CuAgCo in Imm2, at p = 3 GPa
functional: DFT-LDA
calculated electronic band gap: 0.00 eV